DFT results

reaction IrH(PF3)4(g) + 5/2 [AlCl3]2(g) + 13 H2(g) → IrAl(s) + 4 AlF3(g) + 15 HCl(g) + 4 PH3(g) by rev-vdW-DF2 (remark: this method missed its lab check, putting depositions too far uphill) -> ZPE-uncorrected reaction energy (electronic energies only) 9.03 eV, Gibbs free energy of reaction at 200 °C and 1 bar partial pressure of each gas 3.17 eV, Gibbs free energy of reaction at 300 °C and 1 bar partial pressure of each gas 1.97 eV, Gibbs free energy of reaction at 400 °C and 1 bar partial pressure of each gas 0.81 eV